Computed values

Q: What does PBEsol give for RuAl2 [I4/mmm] (+0.5% equibiaxial strain in (001))?
A: The energy difference ΔE with respect to the unstrained lattice is 0.611 meV/atom and the average in-plane stress (tensile positive) is 1.633 GPa.

Q: What does PBE+U give for CuCrNbO4 [C2221]?
A: The largest single-site spin moment (m_max) is 3.670 μB.

Task: estimate the LDA result for a sheet of SnS (on the lattice of SnSe) (remark: doubtful).
Answer: hole conductivity effective mass (directional harmonic mean) 0.231 m0

Task: estimate the PBE+D3(BJ) result for ordered InSe0.5S0.5 [P-6m2].
Answer: calculated minimum vertical band gap 0.495 eV

Q: What does PBEsol give for CeO [R3m] (P = 3 GPa) (remark: not the ground state)?
A: The volumetric strain is -2.932 %.

Task: estimate the r2SCAN result for Ni2AuSn [Fm-3m].
Answer: C44 69.02 GPa and polycrystalline Poisson's ratio ν (Hill average) 0.417

Task: estimate the SevenNet-0 (machine-learned potential) result for ordered Hf0.5Zr0.5C [P4/mmm] (uniaxial [001] strain of -0.5%).
Answer: energy difference ΔE with respect to the unstrained lattice 0.501 meV/atom and uniaxial stress (+ tensile, − compressive) -2.514 GPa

Task: estimate the LDA result for Pb3Si7 [R3m].
Answer: density of states N(E) averaged over approximately E_F ± 0.2 eV 0.069 states/eV per atom

Q: What does r2SCAN give for BaSrHfSnO6 [Pmmm]?
A: The electron band mass is 0.36 m0.

Q: What does PBEsol give for YNiO3 [R-3c] (in the unit cell of LaNiO3)?
A: The magnetization M is 0.12 μ_B/atom.

Task: estimate the PBE result for Hf3SnO8 [Pmm2].
Answer: E_f -3.00 eV per atom

Task: estimate the rev-vdW-DF2 result for Ga2SbCl [P-6m2] (at 0.5 GPa).
Answer: volumetric strain -3.371 %